Computed values

PET-MAD-S 1.6 (machine-learned potential) run on InZnF3 (Pm-3m) finished: arithmetic mean of the Voigt and Reuss shear moduli = 29.08 GPa, E_Hill = 78.37 GPa, elastic stiffness c11 = 123.7 GPa, elastic stiffness c12 = 66.71 GPa, elastic stiffness c44 = 29.45 GPa, ν_VRH = 0.348
MACE-MPA-0 (machine-learned potential) run on rhombohedral Al₃PdHf₂ (R3̄m) finished: arithmetic mean of the Voigt and Reuss shear moduli = 80.66 GPa, E_Hill = 201.9 GPa, elastic stiffness c11 = 250.4 GPa, elastic stiffness c12 = 80.12 GPa, elastic stiffness c13 = 85.20 GPa, elastic stiffness c33 = 220.4 GPa